Computed values

NaLiHgF6 (space group P312) was studied in PBEsol, where its lowest optical phonon at the zone centre (negative if imaginary) equals -56.26 cm⁻¹.
francium yttrium selenide (FrYSe$_{2}$) (space group R-3m) (uniaxially strained by +1.6% along [11-20], zero transverse strain) was studied in PBEsol, where its lowest optical phonon at the zone centre (negative if imaginary) equals 46.83 cm⁻¹.
Within PBEsol, the Zr-Ni-Cu compound ZrNi$_{2}$Cu (space group I4/mmm) is found to have a lowest optical phonon at the zone centre (negative if imaginary) of 144.7 cm⁻¹, a resistivity from phonons at 300 K (in the basal plane) of 12.76 μΩ cm, a resistivity from phonons at 300 K (along c) of 13.84 μΩ cm, an electron-phonon coupling constant λ of 0.204 and an electrons' mean free path at 300 K of 10.59 nm.
Within PBEsol, barium vanadium oxide (Ba$_{2}$VO$_{4}$) (space group I4/mmm) ((100)-plane biaxial strain: +3%) is found to have a lowest optical phonon at the zone centre (negative if imaginary) of 92.43 cm⁻¹.
Within PBEsol, BaTiNb2O8 (space group P-3m1) is found to have a lowest optical phonon at the zone centre (negative if imaginary) of -38.17 cm⁻¹, a mean electronic relative permittivity of 4.228, a long-wavelength refractive index (mean over directions) of 2.056 and a birefringence (extraordinary less ordinary index) of -0.074.
Within PET-MAD-S 1.6 (machine-learned potential), ScBS$_{3}$ (space group R-3c) is found to have a lowest optical phonon at the zone centre (negative if imaginary) of 89.77 cm⁻¹, a mean lattice thermal conductivity at 300 K of 5.470 W/(m K), a lattice thermal conductivity across the c axis at 300 K of 5.379 W/(m K), a lattice thermal conductivity along the c axis at 300 K of 5.652 W/(m K) and a mean lattice thermal conductivity at 300 K with a single isotope of each element of 5.546 W/(m K).
AgTlSe$_{2}$O$_{8}$ (space group C2/m) was studied in PBEsol, where its lowest optical phonon at the zone centre (negative if imaginary) equals 40.96 cm⁻¹.
Within PBEsol, silver zinc bismuth oxide (AgZnBiO$_{4}$) (space group I-4) is found to have a lowest optical phonon at the zone centre (negative if imaginary) of 41.53 cm⁻¹.
Hf3W2 (space group R-3m) was studied in HSE06, where its lowest optical phonon at the zone centre (negative if imaginary) equals 89.63 cm⁻¹.
Within HSE06, tin lead silicide (Sn$_{4}$PbSi$_{3}$) (space group R3m) is found to have a lowest optical phonon at the zone centre (negative if imaginary) of 31.96 cm⁻¹.
strontium magnesium palladium germanide (SrMgPdGe$_{2}$) (space group I-4m2) was studied in PBEsol, where its lowest optical phonon at the zone centre (negative if imaginary) equals 87.79 cm⁻¹, its resistivity from phonons at 300 K (in the basal plane) equals 15.78 μΩ cm, its resistivity from phonons at 300 K (along c) equals 17.79 μΩ cm, its electron-phonon coupling constant λ equals 0.265 and its electrons' mean free path at 300 K equals 11.95 nm.
silver zinc lead selenide (Ag$_{2}$ZnPbSe$_{4}$) (space group I-4) was studied in r2SCAN, where its lowest optical phonon at the zone centre (negative if imaginary) equals 24.07 cm⁻¹.
Within PBEsol, Au2RbK2CsP2 (space group Pm, monoclinic) ((001) plane strained biaxially by -1%) is found to have a lowest optical phonon at the zone centre (negative if imaginary) of 43.68 cm⁻¹.
the Nb-Ru compound Nb$_{2}$Ru (space group P-3m1) (4 GPa) was studied in HISS, where its lowest optical phonon at the zone centre (negative if imaginary) equals 199.1 cm⁻¹.
HgZn5Se2Te4 (space group P3m1) was studied in r2SCAN, where its lowest optical phonon at the zone centre (negative if imaginary) equals 21.10 cm⁻¹, its mean lattice thermal conductivity at 300 K equals 3.017 W/(m K), its lattice thermal conductivity across the c axis at 300 K equals 3.792 W/(m K) and its mean lattice thermal conductivity at 300 K with a single isotope of each element equals 3.089 W/(m K).
the Mn-Fe-Al compound Mn$_{3}$FeAl$_{4}$ (space group P4/mmm) was studied in SevenNet-0 (machine-learned potential), where its lowest optical phonon at the zone centre (negative if imaginary) equals 105.5 cm⁻¹.
CoPdNi2 (space group R3m) (+2.4% biaxial strain in the (0001) plane) was studied in r2SCAN, where its lowest optical phonon at the zone centre (negative if imaginary) equals 76.00 cm⁻¹.
Within HSE06, lithium bismuth hydride (LiBiH$_{6}$) (space group P312) is found to have a lowest optical phonon at the zone centre (negative if imaginary) of 212.0 cm⁻¹.
Within PBEsol, yttrium silver titanium sulfide (YAgTiS$_{4}$) (space group Imma) is found to have a lowest optical phonon at the zone centre (negative if imaginary) of -70.19 cm⁻¹.
CuBC$_{4}$N$_{4}$ (space group P-43m) was studied in BLYP, where its lowest optical phonon at the zone centre (negative if imaginary) equals 88.13 cm⁻¹, its mean electronic relative permittivity equals 3.035, its long-wavelength refractive index (mean over directions) equals 1.742 and its birefringence (extraordinary less ordinary index) equals 0.000.
Within PBEsol, manganese gallium selenide (MnGa$_{2}$Se$_{4}$) (space group I-4) ((001)-plane biaxial strain: -2.4%) is found to have a lowest optical phonon at the zone centre (negative if imaginary) of 68.77 cm⁻¹.
Within r2SCAN, ordered AlP$_{0.25}$As$_{0.75}$ (space group R3m) ((0001)-plane biaxial strain: +2%) is found to have a lowest optical phonon at the zone centre (negative if imaginary) of 65.86 cm⁻¹, a mean lattice thermal conductivity at 300 K of 53.50 W/(m K), a lattice thermal conductivity across the c axis at 300 K of 60.60 W/(m K) and a mean lattice thermal conductivity at 300 K with a single isotope of each element of 53.50 W/(m K).
the W-Cu compound WCu$_{5}$ (space group R32) was studied in SevenNet-0 (machine-learned potential), where its lowest optical phonon at the zone centre (negative if imaginary) equals 53.09 cm⁻¹.
GeInSbSe (space group P3m1) was studied in LDA (remark: doubtful: it relaxed to a cell whose proportions differ from the given one's by over 8%), where its lowest optical phonon at the zone centre (negative if imaginary) equals 40.93 cm⁻¹.
silver rhodium lead sulfide (AgRhPbS$_{4}$) (space group Imma) was studied in PBEsol, where its lowest optical phonon at the zone centre (negative if imaginary) equals 43.35 cm⁻¹, its mean lattice thermal conductivity at 300 K equals 3.112 W/(m K) and its mean lattice thermal conductivity at 300 K with a single isotope of each element equals 3.123 W/(m K).
Within PBEsol, ordered LaRuSi$_{0.75}$Ge$_{0.25}$ (space group I4mm) (0.5 GPa) is found to have a lowest optical phonon at the zone centre (negative if imaginary) of 85.50 cm⁻¹.
zirconium tungsten nitride (Zr$_{2}$WN) (space group P6$_{3}$/mmc) was studied in PET-OMAD-S (machine-learned potential), where its lowest optical phonon at the zone centre (negative if imaginary) equals -52.81 cm⁻¹.
calcium palladium antimonide (Ca$_{2}$Pd$_{3}$Sb) (space group R-3m) was studied in PBEsol, where its lowest optical phonon at the zone centre (negative if imaginary) equals 73.78 cm⁻¹, its resistivity from phonons at 300 K (in the basal plane) equals 22.30 μΩ cm, its resistivity from phonons at 300 K (along c) equals 8.978 μΩ cm, its electron-phonon coupling constant λ equals 0.266 and its electrons' mean free path at 300 K equals 10.78 nm.
Within PBEsol, the Ti-W-Ni-Zn compound TiWNi$_{2}$Zn$_{2}$ (space group P-3m1) is found to have a lowest optical phonon at the zone centre (negative if imaginary) of 93.80 cm⁻¹, a resistivity from phonons at 300 K (in the basal plane) of 37.21 μΩ cm, a resistivity from phonons at 300 K (along c) of 17.43 μΩ cm, an electron-phonon coupling constant λ of 0.297 and an electrons' mean free path at 300 K of 5.942 nm.
Within r2SCAN, ordered Cs$_{0.5}$Rb$_{0.5}$HI$_{2}$ (space group I422) is found to have a lowest optical phonon at the zone centre (negative if imaginary) of 20.16 cm⁻¹, a mean electronic relative permittivity of 3.112, a long-wavelength refractive index (mean over directions) of 1.764 and a birefringence (extraordinary less ordinary index) of -0.230.
In experiments on CuInSe2 (I-42d), the thermal conductivity is 0.086 W/(cm K) (273 K) and the thermal conductivity is 3.7 W/(m K) (298 K). Within r2SCAN, alpha-CuInSe$_{2}$ is found to have a lowest optical phonon at the zone centre (negative if imaginary) of 57.93 cm⁻¹, a mean lattice thermal conductivity at 300 K of 7.406 W/(m K), a lattice thermal conductivity across the c axis at 300 K of 7.449 W/(m K) and a mean lattice thermal conductivity at 300 K with a single isotope of each element of 7.446 W/(m K).
ordered BeZn$_{0.5}$Cd$_{0.5}$Te$_{2}$ (space group Pm) was studied in optPBE-vdW, where its lowest optical phonon at the zone centre (negative if imaginary) equals 36.60 cm⁻¹.